First-principles data

With r2SCAN+rVV10, we obtain for C₆H₅ClIN [P2₁2₁2₁] a me*[001] of 1.8 m_0, an effective mass of electrons along the crystallographic a axis of 6.9 m_0 and an electron effective mass along b of 41 m_0.
Calculations on Fe₂BaOS₂ [Pmmn] with r2SCAN yield an average electron effective mass of 6.20 m_0.
Calculations on trichlorosulfonium tetrachloroaluminate (AlSCl₇) [Pc] with r2SCAN+rVV10 yield a number of electrons in occupied 3p states per Al atom of 1.5, a number of electrons in occupied 3p states per S atom of 3.2, a number of electrons in occupied 3p states per Cl atom of 5.3 and a chlorine 3p band centre (filled states only, valence band top at zero) of -1.75 eV.
Calculations on Sc₄GeS₃ [I4/mmm] with r2SCAN yield an interband contribution to ε2 at 0.5 eV of 14, an interband contribution to ε2 at 0.75 eV of 7.4, an interband contribution to ε2 at 1 eV of 3.3, an interband contribution to ε2 at 1.25 eV of 5.2, an interband contribution to ε2 at 1.5 eV of 5.1 and an interband contribution to ε2 at 2 eV of 8.0.